BaCdAl [I4/mmm] was studied in r2SCAN (remark: without LO-TO splitting), where its ω_max(Γ) equals 222 1/cm.
tetragonal AgLaTe [No. 129] (+1.5% uniaxial strain parallel to [100]) was studied in HISS (remark: without LO-TO splitting), where its ω_max(Γ) equals 144 1/cm.